compound & system & functional & remark & result \\
\hline
amorphous In-Ga-Zn oxide (In:Ga:Zn = 1:4:1) & O atom (bonded to 3 Ga and 1 Zn at 1.88 to 2.49 Å), defect-free, quenched sample 3 & r²SCAN & such values missed their lab check; a learned potential made the glass & quadrupole coupling C_Q of ¹⁷O 5.63 MHz; field-gradient asymmetry η 0.50 \\
amorphous In-Ga-Zn oxide (In:Ga:Zn = 2:3:1) & O atom (bonded to 2 In and 1 Ga; to 3 In and 1 Ga without the defect; 3.42 Å from the defect) at interstitial H (charge -1; as a hydroxyl; nearest metals Zn at 2.4 Å, Ga at 2.6 Å, In at 2.7 Å, In at 2.8 Å and Ga at 3.0 Å) & HSE06 on r2SCAN geometries & such values missed their lab check; a learned potential made the glass; it may ionize in a larger cell; metals trap two of the electrons, and in HSE06 such forms are almost never as stable as charge +1 & quadrupole coupling C_Q of ¹⁷O 3.34 MHz \\
a-In-Ga-O (cation ratio In:Ga = 2:1) & O atom (bonded to 4 In; 3.37 Å from the defect) at an O vacancy holding two H (charge +2; as one H on metal and a hydroxyl; the missing O was bonded to 2 In and 2 Ga; nearest metals Ga at 1.9 Å, In at 2.2 Å, In at 2.3 Å, Ga at 3.3 Å and Ga at 3.5 Å) & r²SCAN & such values missed their lab check; a learned potential made the glass; the sign means little, as η is near 1 & quadrupole coupling C_Q of ¹⁷O 1.60 MHz; field-gradient asymmetry η 0.93 \\
non-crystalline In–Ga–Zn oxide with [In]:[Ga]:[Zn] = 3:2:1 & O atom (bonded to 3 In and 1 Zn; 3.20 Å from the defect) at an O vacancy holding one H (charge +1; as H on metal; the missing O was bonded to 1 In, 1 Ga and 2 Zn; nearest metals In at 2.0 Å, Zn at 2.1 Å, Zn at 2.3 Å, Ga at 2.5 Å and In at 3.6 Å) & r²SCAN & such values missed their lab check; a learned potential made the glass; includes a lasting rearrangement of the glass; the sign means little, as η is near 1 & quadrupole coupling C_Q of ¹⁷O 2.43 MHz; field-gradient asymmetry η 0.94 \\
amorphous Ga-Zn oxide (Ga:Zn = 2:1) & O atom (of a hydroxyl; neighbours Ga at 1.88 Å (which has 5 O), Zn at 2.01 Å (3 O); H at 0.969 Å; 0.97 Å from the defect) at interstitial H (charge -1; as a hydroxyl; nearest metals Ga at 2.4 Å, Zn at 2.5 Å, Zn at 3.1 Å, Ga at 3.1 Å and Zn at 3.2 Å) & LAK on r2SCAN geometries & such values missed their lab check; a learned potential made the glass; it may ionize in a larger cell; metals trap two of the electrons & quadrupole coupling C_Q of ¹⁷O -7.12 MHz; field-gradient asymmetry η 0.68 \\
a-In-Zn-O (cation ratio In:Zn = 2:1) & O atom (bonded to 2 In and 2 Zn at 1.92 to 2.23 Å), no defects, quench #7 & r²SCAN & such values missed their lab check; a learned potential made the glass & quadrupole coupling C_Q of ¹⁷O 1.98 MHz; field-gradient asymmetry η 0.66 \\
a-In-Zn-O (cation ratio In:Zn = 1:2) & O atom (bonded to 2 In and 2 Zn; 3.88 Å from the defect) at an O vacancy holding one H (charge -1; as H on metal; the missing O was bonded to 2 In and 2 Zn; nearest metals Zn at 1.9 Å, In at 2.1 Å, In at 2.3 Å, Zn at 2.7 Å and Zn at 3.2 Å) & HSE06 on r2SCAN geometries & such values missed their lab check; a learned potential made the glass; it may ionize in a larger cell; metals trap two of the electrons, and in HSE06 such forms are almost never as stable as charge +1 & quadrupole coupling C_Q of ¹⁷O 1.55 MHz \\
non-crystalline In–Ga–Zn oxide with [In]:[Ga]:[Zn] = 2:1:3 & O atom (bonded to 3 In and 1 Ga; to 2 In and 1 Ga without the defect; 2.34 Å from the defect) at an O vacancy with two H 3.6 and 3.9 Å away (charge +2; as one H on metal and a hydroxyl; the missing O was bonded to 1 In and 3 Zn; the metals nearest to the vacant site are Zn at 1.7 Å, Zn at 2.2 Å, Zn at 2.2 Å, In at 2.5 Å and Zn at 3.0 Å) & r²SCAN & such values missed their lab check; a learned potential made the glass & quadrupole coupling C_Q of ¹⁷O 2.76 MHz; field-gradient asymmetry η 0.89 \\
a-In-Ga-O (cation ratio In:Ga = 1:2) & O atom (bonded to 2 In and 2 Ga; 3.38 Å from the defect) at interstitial H (charge -1; as H on metal; nearest metals Ga at 1.6 Å, In at 2.1 Å, Ga at 2.8 Å, Ga at 2.8 Å and Ga at 2.8 Å) & r²SCAN & such values missed their lab check; a learned potential made the glass; usually not the lowest form at this charge; the sign means little, as η is near 1 & quadrupole coupling C_Q of ¹⁷O 2.30 MHz; field-gradient asymmetry η 0.93 \\
non-crystalline In–Ga–Zn oxide with [In]:[Ga]:[Zn] = 2:1:2 & O atom (bonded to 1 In, 1 Ga and 2 Zn at 1.86 to 2.25 Å), no defects, quench #7 & HSE06 on r2SCAN geometries & such values missed their lab check; a learned potential made the glass & quadrupole coupling C_Q of ¹⁷O 1.74 MHz \\
amorphous In-Ga-Zn oxide (In:Ga:Zn = 1:3:6) & O atom (bonded to 1 Ga and 2 Zn; 3.13 Å from the defect) at an O vacancy (charge +2; the missing O was bonded to 1 Ga and 3 Zn; nearest metals Zn at 2.0 Å, Zn at 2.0 Å, Ga at 2.2 Å, Zn at 2.8 Å and Ga at 3.0 Å) & HSE06 on r2SCAN geometries & such values missed their lab check; a learned potential made the glass; includes a lasting rearrangement of the glass; the sign means little, as η is near 1 & quadrupole coupling C_Q of ¹⁷O -5.67 MHz \\
a-Ga-Zn-O (cation ratio Ga:Zn = 5:1) & O atom (bonded to 2 Ga and 1 Zn at 1.88 to 2.00 Å), no defects, quench #8 & HSE06 on r2SCAN geometries & such values missed their lab check; a learned potential made the glass & quadrupole coupling C_Q of ¹⁷O 5.50 MHz \\
amorphous In-Ga-Zn oxide (In:Ga:Zn = 4:2:3) & O atom (bonded to 2 In and 1 Zn; 2.99 Å from the defect) at an O vacancy with one H 3.4 Å away (charge -1; as H on metal; the missing O was bonded to 1 In, 1 Ga and 2 Zn; the metals nearest to the vacant site are In at 1.4 Å, In at 2.1 Å, In at 2.1 Å, Zn at 3.0 Å and Ga at 3.4 Å) & r²SCAN & such values missed their lab check; a learned potential made the glass; metals trap two of the electrons, and in HSE06 such forms are almost never as stable as charge +1 & quadrupole coupling C_Q of ¹⁷O 6.26 MHz; field-gradient asymmetry η 0.34 \\
non-crystalline In–Ga–Zn oxide with [In]:[Ga]:[Zn] = 10:1:1 & O atom (bonded to 2 In and 1 Ga; 2.99 Å from the defect) at an O vacancy holding one H (charge +1; as H on metal; the missing O was bonded to 2 Ga and 1 Zn; nearest metals Ga at 1.8 Å, Zn at 1.9 Å, Ga at 2.8 Å, Ga at 3.2 Å and In at 3.5 Å) & HSE06 on r2SCAN geometries & such values missed their lab check; a learned potential made the glass & quadrupole coupling C_Q of ¹⁷O 4.41 MHz \\
non-crystalline In–Ga–Zn oxide with [In]:[Ga]:[Zn] = 3:1:2 & O atom (bonded to 3 In and 1 Zn; 3.60 Å from the defect) at interstitial H (charge +1; as a hydroxyl; nearest metals Zn at 2.3 Å, Zn at 2.5 Å, Zn at 2.8 Å, Ga at 3.1 Å and Zn at 3.1 Å) & r²SCAN & such values missed their lab check; a learned potential made the glass & quadrupole coupling C_Q of ¹⁷O -3.30 MHz; field-gradient asymmetry η 0.20 \\
a-In-Ga-O (cation ratio In:Ga = 1:5) & O atom (bonded to 1 In and 2 Ga at 1.89 to 2.13 Å), no defects, quench #7 & HSE06 on r2SCAN geometries & such values missed their lab check; a learned potential made the glass & quadrupole coupling C_Q of ¹⁷O 5.77 MHz \\
a-In-Ga-O (cation ratio In:Ga = 3:1) & O atom (of a hydroxyl; neighbours Ga at 1.95 Å (which has 6 O), In at 2.18 Å (6 O); H at 0.984 Å; 0.98 Å from the defect) at two interstitial H from a split H2 (charge 0; as one H on metal and a hydroxyl; the metals nearest to either H are In at 1.9 Å, In at 2.4 Å, Ga at 2.4 Å, In at 2.5 Å and In at 2.9 Å) & LAK on r2SCAN geometries & such values missed their lab check; a learned potential made the glass & quadrupole coupling C_Q of ¹⁷O 5.98 MHz; field-gradient asymmetry η 0.85 \\
amorphous Ga-Zn oxide (Ga:Zn = 1:1) & O atom (neighbours Ga at 1.88 Å (which has 4 O), Ga at 1.91 Å (4 O), Zn at 1.91 Å (3 O); 2.35 Å from the defect) at an O vacancy (charge +2; the missing O was bonded to 1 Ga and 3 Zn; nearest metals Ga at 2.1 Å, Zn at 2.2 Å, Zn at 2.3 Å, Zn at 2.4 Å and Zn at 3.7 Å) & LAK on r2SCAN geometries & such values missed their lab check; a learned potential made the glass & quadrupole coupling C_Q of ¹⁷O 6.10 MHz; field-gradient asymmetry η 0.74 \\
a-In-Ga-O (cation ratio In:Ga = 1:1) & O atom (bonded to 3 In and 1 Ga at 2.08 to 2.26 Å), no defects, quench #6 & r²SCAN & such values missed their lab check; a learned potential made the glass & quadrupole coupling C_Q of ¹⁷O -2.46 MHz; field-gradient asymmetry η 0.59 \\
a-In-Zn-O (cation ratio In:Zn = 5:1) & O atom (bonded to 4 In; 3.37 Å from the defect) at an O vacancy holding two H (charge 0; as two H on metals; the missing O was bonded to 2 In and 1 Zn; nearest metals Zn at 2.0 Å, In at 2.2 Å, In at 2.5 Å, Zn at 2.7 Å and In at 3.5 Å) & r²SCAN & such values missed their lab check; a learned potential made the glass; includes a lasting rearrangement of the glass & quadrupole coupling C_Q of ¹⁷O -4.50 MHz; field-gradient asymmetry η 0.11 \\
non-crystalline In–Ga–Zn oxide with [In]:[Ga]:[Zn] = 1:3:2 & O atom (bonded to 1 In, 1 Ga and 2 Zn; 2.62 Å from the defect) at an O vacancy holding two H (charge 0; as two H on metals; the missing O was bonded to 2 Ga and 2 Zn; nearest metals Zn at 1.9 Å, Ga at 2.0 Å, Ga at 2.1 Å, Zn at 2.4 Å and Zn at 3.4 Å) & HSE06 on r2SCAN geometries & such values missed their lab check; a learned potential made the glass & quadrupole coupling C_Q of ¹⁷O -2.81 MHz \\
a-Ga-Zn-O (cation ratio Ga:Zn = 1:5) & O atom (neighbours Ga at 1.92 Å (which has 4 O), Zn at 1.97 Å (4 O), Zn at 2.05 Å (4 O), Zn at 2.13 Å (3 O); 2.51 Å from the defect) at an O vacancy holding one H (charge -1; as H on metal; the missing O was bonded to 1 Ga and 3 Zn; nearest metals Ga at 1.6 Å, Zn at 1.8 Å, Zn at 2.1 Å, Zn at 2.7 Å and Ga at 3.2 Å) & LAK on r2SCAN geometries & such values missed their lab check; a learned potential made the glass; metals trap two of the electrons, and in HSE06 such forms are almost never as stable as charge +1 & quadrupole coupling C_Q of ¹⁷O -2.39 MHz; field-gradient asymmetry η 0.66 \\
non-crystalline In–Ga–Zn oxide with [In]:[Ga]:[Zn] = 1:2:1 & O atom (bonded to 1 In and 2 Ga; to 1 In, 2 Ga and 1 Zn without the defect; 2.66 Å from the defect) at an O vacancy holding one H (charge +1; as H on metal; the missing O was bonded to 2 In, 1 Ga and 1 Zn; nearest metals Zn at 2.0 Å, In at 2.2 Å, In at 2.3 Å, Ga at 2.5 Å and In at 3.3 Å) & HSE06 on r2SCAN geometries & such values missed their lab check; a learned potential made the glass & quadrupole coupling C_Q of ¹⁷O 4.29 MHz \\
non-crystalline In–Ga–Zn oxide with [In]:[Ga]:[Zn] = 5:1:6 & O atom (bonded to 1 In and 3 Zn; 3.50 Å from the defect) at an O vacancy holding two H (charge +2; as one H on metal and a hydroxyl; the missing O was bonded to 2 In and 1 Ga; nearest metals Ga at 1.8 Å, In at 2.3 Å, In at 2.4 Å, Zn at 3.4 Å and Zn at 3.7 Å) & r²SCAN & such values missed their lab check; a learned potential made the glass & quadrupole coupling C_Q of ¹⁷O 3.36 MHz; field-gradient asymmetry η 0.78 \\
non-crystalline In–Ga–Zn oxide with [In]:[Ga]:[Zn] = 3:1:1 & O atom (bonded to 4 In; 2.62 Å from the defect) at interstitial H (charge +1; as a hydroxyl; nearest metals In at 2.6 Å, Ga at 2.7 Å, In at 2.7 Å, In at 2.9 Å and In at 3.0 Å) & LAK on r2SCAN geometries & such values missed their lab check; a learned potential made the glass & quadrupole coupling C_Q of ¹⁷O -3.14 MHz \\
non-crystalline In–Ga–Zn oxide with [In]:[Ga]:[Zn] = 4:1:1 & O atom (bonded to 1 In, 1 Ga and 1 Zn at 1.83 to 2.13 Å), no defects, quench #6 & r²SCAN & such values missed their lab check; a learned potential made the glass & quadrupole coupling C_Q of ¹⁷O -3.96 MHz; field-gradient asymmetry η 0.80 \\
amorphous In-Ga-Zn oxide (In:Ga:Zn = 2:1:1) & O atom (bonded to 3 In and 1 Ga; 3.01 Å from the defect) at interstitial H (charge +1; as a hydroxyl; nearest metals In at 2.5 Å, In at 2.5 Å, Ga at 2.5 Å, Ga at 2.5 Å and In at 2.9 Å) & r²SCAN & such values missed their lab check; a learned potential made the glass & quadrupole coupling C_Q of ¹⁷O -4.48 MHz; field-gradient asymmetry η 0.56 \\
reduced-density amorphous InGaZnO4 (ρ = 5.53 g cm⁻³) & O atom (bonded to 4 In; 3.55 Å from the defect) at interstitial H (charge +1; as a hydroxyl; nearest metals Ga at 2.3 Å, Zn at 2.3 Å, Zn at 2.7 Å, Ga at 2.8 Å and In at 3.0 Å) & r²SCAN & such values missed their lab check; a learned potential made the glass; the sign means little, as η is near 1 & quadrupole coupling C_Q of ¹⁷O 1.97 MHz; field-gradient asymmetry η 0.99 \\
a-In-Zn-O (cation ratio In:Zn = 1:5) & O atom (bonded to 4 Zn at 1.96 to 2.03 Å), no defects, quench #5 & HSE06 on r2SCAN geometries & such values missed their lab check; a learned potential made the glass & quadrupole coupling C_Q of ¹⁷O 2.53 MHz \\
amorphous In2O3 & O atom (bonded to 3 In; 3.06 Å from the defect) at an O vacancy (charge +2; the missing O was bonded to 3 In; nearest metals In at 2.3 Å, In at 2.3 Å, In at 2.6 Å, In at 3.0 Å and In at 3.5 Å) & r²SCAN & such values missed their lab check; a learned potential made the glass; includes a lasting rearrangement of the glass & quadrupole coupling C_Q of ¹⁷O 3.21 MHz; field-gradient asymmetry η 0.45 \\
amorphous In-Zn oxide (In:Zn = 1:1) & O atom (bonded to 1 In and 2 Zn; 1.98 Å from the defect) at interstitial H (charge -1; as a hydroxyl; nearest metals Zn at 2.5 Å, In at 2.6 Å, In at 2.8 Å, Zn at 2.8 Å and In at 3.5 Å) & HSE06 on r2SCAN geometries & such values missed their lab check; a learned potential made the glass; it may ionize in a larger cell; metals trap two of the electrons, and in HSE06 such forms are almost never as stable as charge +1; includes a lasting rearrangement of the glass & quadrupole coupling C_Q of ¹⁷O 3.50 MHz \\
amorphous In-Ga-Zn oxide (In:Ga:Zn = 5:1:3) & O atom (bonded to 4 In; 3.99 Å from the defect) at an O vacancy holding one H (charge +1; as H on metal; the missing O was bonded to 3 In and 1 Zn; nearest metals Zn at 1.9 Å, In at 2.1 Å, In at 2.2 Å, In at 2.8 Å and Zn at 3.0 Å) & LAK on r2SCAN geometries & such values missed their lab check; a learned potential made the glass & quadrupole coupling C_Q of ¹⁷O -2.36 MHz \\